At the PBE+D3(BJ) level, TaSSe (P-6m2) shows a cell volume per atom of 20 Å³ per atom. According to PBEsol, LaNbC2 (R-3m) has a calculated band gap of 0.0 eV. According to rigid-ion Morse (force field), MgZnO2 (Pmn21) (+3% uniaxial strain along [001]) has a strain energy of 2.700 meV per atom and a stress along the uniaxial loading direction (positive for tension) of 2.690 GPa. At the r²SCAN level, TaW2Mo2C5 (P-6m2) (P-6m2 order with 13% unlike pairs) shows a density of states within about 0.4 eV of the Fermi energy of 0.276 states/eV per atom.